With r2SCAN+rVV10, we obtain for Ag<sub>3</sub>CoCu<sub>2</sub> (100) in C2/m, No. 12 (12.3 Å thick film) a magnetic moment of 0.30 Bohr magnetons per atom.
Calculations on Co<sub>2</sub>NiPt (100) in I4/mmm, No. 139 (7.2 Å thick film) with r2SCAN+rVV10 yield a magnetic moment of 1.34 Bohr magnetons per atom.
Calculations on the (100) surface of MnCoZn2 in I4/mmm (3.6 Å film) with PBEsol+SOC yield a magnetic moment of 1.24 Bohr magnetons per atom.
Calculations on F<sub>5</sub>K<sub>2</sub>Mn in P4/mmm, No. 123 with optB88-vdW+U+SOC (remark: not the ground state) yield a magnetic moment of 0.50 Bohr magnetons per atom.